First-principles data

Meep, on r2SCAN with the gap of HSE06 run on GaNbO₄ (C2/m) finished: extinction ratio of the wire-grid polariser at a wavelength of 193 nm = 41.6 dB, WGP transmittance at 193 nm = 18 %
Meep, on r2SCAN run on Sc₂Hf₂C₂NCl₂ (P-3m1), gap: HSE06, wavelength: 193, period: 100, width: 30, height: 150 finished: extinction ratio of the wire-grid polariser at a wavelength of 193 nm = 34.8 dB, WGP transmittance at 193 nm = 26 %
Meep, on r2SCAN+rVV10 with the gap of HSE06 run on BiZn4Sb7O16 (P1) finished: extinction ratio of the wire-grid polariser at a wavelength of 193 nm = 32.4 dB, WGP transmittance at 193 nm = 29 %
an index that was given by hand run on monoclinic AlNbO4 (C2/m), gap: HSE06, wavelength: 193, period: 100, width: 30, height: 150 (remark: with an index that was given by hand) finished: extinction ratio of the wire-grid polariser at a wavelength of 193 nm = 62.9 dB, WGP transmittance at 193 nm = 28 %, index of refraction of the film at 193 nm = 2.21, k (film, λ = 193 nm) = 1.18
Meep, on r2SCAN with the gap of HSE06 run on Y2AlTe2Cl5 (C2/m) finished: extinction ratio of the wire-grid polariser at a wavelength of 193 nm = 37.4 dB, WGP transmittance at 193 nm = 26 %
Meep, on r2SCAN run on MoOs₆ (P6₃/m) finished: extinction ratio of the wire-grid polariser at a wavelength of 193 nm = 18.7 dB, WGP transmittance at 193 nm = 42 %
an index that was given by hand run on SrLaNiH₅ (P2₁/m), gap: HSE06, wavelength: 193, period: 100, width: 30, height: 150 (remark: with an index that was given by hand) finished: extinction ratio of the wire-grid polariser at a wavelength of 193 nm = 44.0 dB, WGP transmittance at 193 nm = 27 %, index of refraction of the film at 193 nm = 2.25, k (film, λ = 193 nm) = 1.24
Meep, on r2SCAN run on AgIn₅ (P4/mmm) finished: extinction ratio of the wire-grid polariser at a wavelength of 193 nm = -0.3 dB, WGP transmittance at 193 nm = 28 %